We ran r2SCAN, with independent particles on FeB-type MnB and found that its film extinction coefficient at 193 nm is 2.00, its film refractive index at 193 nm is 1.92 and its thickness for OD 3 at 193 nm is 53 nm. We ran r2SCAN with the gap of HSE06, with independent particles on Pb5V3O12 (P6_3/m, no. 176) and found that its film extinction coefficient at 193 nm is 0.97 and its film refractive index at 193 nm is 2.68. When Ca3Mg4Sn4 (Immm, no. 71) is calculated with r2SCAN+rVV10, with independent particles, the film extinction coefficient at 193 nm is 1.96 and the film refractive index at 193 nm is 0.73. When V4AlGeC2 (P-6m2, no. 187) is calculated with r2SCAN, with independent particles, the film extinction coefficient at 193 nm is 3.04, the film refractive index at 193 nm is 2.00 and the thickness for OD 3 at 193 nm is 34 nm. When UIrSi (Pnma, no. 62) is calculated with r2SCAN, with independent particles, the film extinction coefficient at 193 nm is 2.08 and the film refractive index at 193 nm is 1.87. We ran r2SCAN with the gap of HSE06, with independent particles on ZnAl2Te4 (I-4) and found that its film extinction coefficient at 193 nm is 2.39 and its film refractive index at 193 nm is 1.74. We ran r2SCAN+rVV10, with independent particles on Ga2Sn3Bi2 (Pnnm, no. 58) and found that its film extinction coefficient at 193 nm is 2.05, its film refractive index at 193 nm is 0.42 and its thickness for OD 3 at 193 nm is 58 nm. We ran r2SCAN, with independent particles on Mn3Pd20P6 (Fm-3m, no. 225) and found that its film extinction coefficient at 193 nm is 1.43 and its film refractive index at 193 nm is 1.51.